Calculated properties

At the r2SCAN+rVV10 shifted to the HSE06 gap level, CoNbTe2 in P3m1 shows a RI at 589 nm (polarization ⊥ c) of 4.33 and a refractive index for 589 nm light polarised parallel to the c-axis of 3.44. According to r2SCAN+rVV10 shifted to the HSE06 gap, monoclinic C<sub>3</sub>Se<sub>2</sub>Cl<sub>4</sub> in P2<sub>1</sub>/m has a principal refractive index at 589 nm (axis inclined 39° to c) of 1.72, an index of refraction at 589 nm along a principal axis tilted 40° from a of 2.54 and an index of refraction along b at a wavelength of 589 nm of 2.93. At the r2SCAN+rVV10 shifted to the HSE06 gap level, hexagonal LiBaAs in P-6m2 shows a RI at 589 nm (polarization ⊥ c) of 3.61 and a refractive index for 589 nm light polarised parallel to the c-axis of 3.57. At the r2SCAN+U shifted to the HSE06 gap level, rhombohedral Sr<sub>3</sub>Cr(BO<sub>3</sub>)<sub>3</sub> in R-3 shows a RI at 589 nm (polarization ⊥ c) of 1.77 and a refractive index for 589 nm light polarised parallel to the c-axis of 1.80. At the r2SCAN+U shifted to the HSE06 gap level, CrVO5 in Pnma shows a refractive index along the a axis at 589 nm of 2.58, an index of refraction along b at a wavelength of 589 nm of 2.76 and a refractive index for 589 nm light polarised parallel to the c-axis of 2.63. At the r2SCAN shifted to the HSE06 gap + spin-orbit coupling level, monoclinic LiTl<sub>3</sub>Te<sub>2</sub>S<sub>6</sub> in C2/m shows an index of refraction at 589 nm along a principal axis tilted 15° from a of 4.64, an index of refraction along b at a wavelength of 589 nm of 4.93 and a principal refractive index at 589 nm (axis inclined 31° to c) of 4.99. According to r2SCAN shifted to the HSE06 gap, Cs2Al2O(PO4)2 in P-1 has an index of refraction at 589 nm along a principal axis tilted 13° from a of 1.56, an index of refraction at 31° to the b-axis for a wavelength of 589 nm of 1.56 and a principal refractive index at 589 nm (axis inclined 45° to c) of 1.57. According to r2SCAN+rVV10 shifted to the HSE06 gap, orthorhombic CsGdMnTe<sub>3</sub> in Cmcm has a refractive index along the a axis at 589 nm of 2.93, an index of refraction along b at a wavelength of 589 nm of 2.57 and a refractive index for 589 nm light polarised parallel to the c-axis of 2.99. At the r2SCAN shifted to the HSE06 gap level, orthorhombic Ba(XeF<sub>2</sub>)<sub>5</sub>(AsF<sub>6</sub>)<sub>2</sub> in Fmmm shows a refractive index along the a axis at 589 nm of 1.47, an index of refraction along b at a wavelength of 589 nm of 1.70 and a refractive index for 589 nm light polarised parallel to the c-axis of 1.57. According to r2SCAN shifted to the HSE06 gap, Sb3O4F in P21/c has an index of refraction along b at a wavelength of 589 nm of 2.06, a refractive index (589 nm, nearly ⊥ ab plane) of 2.11 and an index of refraction at 589 nm along a principal axis tilted 10° from a of 2.12. According to r2SCAN shifted to the HSE06 gap, rhombohedral Cs<sub>2</sub>CeW<sub>3</sub>O<sub>12</sub> in R-3m has a RI at 589 nm (polarization ⊥ c) of 2.21 and a refractive index for 589 nm light polarised parallel to the c-axis of 2.32. According to r2SCAN+U shifted to the HSE06 gap, HgNiF6 in R-3 has a RI at 589 nm (polarization ⊥ c) of 2.05 and a refractive index for 589 nm light polarised parallel to the c-axis of 2.10. At the r2SCAN+U shifted to the HSE06 gap level, monoclinic Li<sub>4</sub>CoPdO<sub>6</sub> in C2 shows an index of refraction at 589 nm for light polarized perpendicular to the ab-plane of 2.47, an index of refraction at 589 nm along a principal axis tilted 6° from a of 2.73 and an index of refraction at 6° to the b-axis for a wavelength of 589 nm of 2.74. According to r2SCAN shifted to the HSE06 gap + spin-orbit coupling, FrBi2F7 in Cmmm has a refractive index along the a axis at 589 nm of 1.73, an index of refraction along b at a wavelength of 589 nm of 1.76 and a refractive index for 589 nm light polarised parallel to the c-axis of 1.82. At the r2SCAN+rVV10 shifted to the HSE06 gap level, rhombohedral Na<sub>3</sub>PaPu<sub>3</sub>Te<sub>8</sub> in R-3m shows a RI at 589 nm (polarization ⊥ c) of 2.99 and a refractive index for 589 nm light polarised parallel to the c-axis of 2.42. According to r2SCAN shifted to the HSE06 gap, syngenite (K<sub>2</sub>Ca(SO<sub>4</sub>)<sub>2</sub>·H<sub>2</sub>O) has a principal refractive index at 589 nm (axis inclined 5° to c) of 1.56, an index of refraction along b at a wavelength of 589 nm of 1.56 and a 589 nm index of refraction with vibration direction approximately normal to (100) of 1.57.